crystal & symmetry & method & result \\
\hline
MnFeP$_{2}$O$_{7}$ & Pc, no. 7 & r2SCAN+U & largest site-resolved magnetic moment 4.10 Bohr magnetons; saturation magnetic polarisation J$_{s}$ 0.00 T; magnetic energy difference ΔE = E$_{other}$ − E$_{FM}$ (lowest-energy other order) -4.6 meV per magnetic atom \\
Sc$_{2}$C & P$\bar{3}$m1, no. 164 & DFT-PBE & mean atomic volume 18 Å³/atom \\
Ra$_{2}$ScNbO$_{6}$ & R$\bar{3}$m, no. 166 & DFT (r2SCAN) & mean atomic volume 15 Å³/atom \\
Li$_{4}$CoPtO$_{6}$ & C2, no. 5 & r2SCAN+U & enthalpy of formation -1.6 eV/atom \\